DFT results

GGA-PBEsol predicts that the band of the Si-O stretch of OH bonded to Si (mixed with the motion of the slab's own bonds; one mode per cell) at the reacting site after the step O-H* + SiMe3Cl → O-SiMe2Cl* + CH4 on low-cristobalite SiO2(101) (single-silanol coverage: 4.9 nm⁻²) (lateral cell size 1.6 nm²) (remark: the product may have lower forms) has an average length of the stretching bonds of 1.628 Å.